Computed values

otherwise H-passivated Si(001)-2×1 surface, reaction Ga(C2H5)3(g) → Ga(C2H5)2* + C2H5* (dissociative adsorption) at the two atoms of one dimer (bare Si and bare Si), 2.36 nm² surface cell by r2SCAN+rVV10 -> zero-point correction to the adsorption energy before reaction 0.01 eV, zero-point correction to the reaction energy (from the separated reactants to the product) 0.07 eV
amorphous HfO2 surface with an F coverage of 6.7 nm⁻², etch step HF(g) → F (on 1 Hf) + H (on 1 O) (HF splitting its H-F bond, starting over Hf and O), 1.19 nm² surface cell by r2SCAN+rVV10 (remark: one patch of a glass that a learned potential made; the surface is metastable, as it has a lower form) -> zero-point correction to the adsorption energy before reaction 0.06 eV, zero-point correction to the reaction energy (from the separated reactants to the product) 0.10 eV
α-cristobalite SiO2(101) surface with a single-silanol density of 4.9 nm⁻², reaction O-HfCl3* + HCOOH → O-HfCl2(O2CH)* + HCl (co-reactant's ligand exchange; following O-H* + HfCl4 → O-HfCl3* + HCl; the grafted Hf is bonded to one O and one OH of the surface), 1.63 nm² surface cell by r2SCAN+rVV10 -> zero-point correction to the adsorption energy before reaction 0.05 eV, zero-point correction to the reaction energy (from the separated reactants to the separated products) -0.12 eV
bare (10-10) face of GaN with −3.0% strain parallel to the surface, reaction Ga(CH3)3(g) → Ga(CH3)2* + CH3* (dissociative adsorption; Ga(CH3)2 goes to the N atom and CH3 to the Ga atom) at two bonded surface atoms (bare Ga and bare N), 1.24 nm² surface cell by r2SCAN+rVV10 -> zero-point correction to the adsorption energy before reaction 0.05 eV, zero-point correction to the reaction energy (from the separated reactants to the product) 0.07 eV